Computed values

At the DD-PBE0 on HSE06 geometries level, the Sn$_{Ga}$-Cd$_{Ga}$ associate in alpha-gallium nitride (charge +1, spin 1/2, about Cs symmetry, nucleus: Ga with 4 N at 1.93 to 1.95 Å, 1.95 Å from the atom with the most spin, mean of 2 alike) (remark: the isotropic part lacks core polarization) shows a gallium-69 contact hyperfine constant of -80.5 MHz and an axial hyperfine coupling constant b of ⁶⁹Ga (with A∥ = a + 2b) of 1.67 MHz.
At the HSE06 hybrid DFT level, the H$_{i}$-V$_{P}$ associate in 3C-gallium phosphide (charge +1, spin 1/2, about Cs symmetry, nucleus: Ga with 1 H at 1.60 Å and 3 P at 2.35 to 2.36 Å, 3.91 Å from the atom with the most spin) (remark: this charge is never the stable one; the isotropic part lacks core polarization) shows a gallium-69 contact hyperfine constant of 422 MHz and an axial hyperfine coupling constant b of ⁶⁹Ga (with A∥ = a + 2b) of 17.3 MHz.
At the PBEsol on HSE06 geometries level, the N$_{O}$-Cl$_{O}$ associate in monoclinic gallium oxide (charge +1, spin 1/2, on the O site with 3 Ga at a mean 1.91 Å and the O site with 3 Ga at a mean 1.87 Å, about C1 symmetry, nucleus: Ga with 1 N at 1.93 Å, 4 O at 1.93 to 2.12 Å and 1 Cl at 2.41 Å, 1.93 Å from the atom with the most spin) (remark: the isotropic part lacks core polarization) shows a gallium-69 contact hyperfine constant of -117 MHz and an axial hyperfine coupling constant b of ⁶⁹Ga (with A∥ = a + 2b) of 1.62 MHz.